* trigonal MgLaCuP2 (P3m1), (11-20) facet, 6.2-Å-thick slab: r²SCAN ionization energy 3.91 eV
* trigonal CdZn2STe2 (P3m1), (11-20) facet, 8.5-Å-thick slab: PBEsol+D3(BJ) ionization energy 5.51 eV
* orthorhombic Cs2TlSb (Imm2), (010) facet, 9.4-Å-thick slab: GGA-PBEsol ionization energy 2.27 eV
* rhombohedral BiSbSe2Te (R3m), two-dimensional (2D) nanosheet, 1 ML: LDA ionization energy 5.81 eV
* hexagonal YSeF (P6_3/mmc), (10-10) facet, 7.0-Å-thick slab: HISS+SOC ionization energy 7.53 eV
* Ag2GeSiS4 (Pmn21), (010) surface, 12.8 Å film: TASK ionization energy 5.53 eV
* SrPb2Te3 (P-3m1), (11-20) surface, 4.6 Å film: r2SCAN+rVV10 ionization energy 5.06 eV
* monoclinic LaO2 (C2/m), (010) facet, 6.1-Å-thick slab: GGA-PBEsol ionization energy 3.48 eV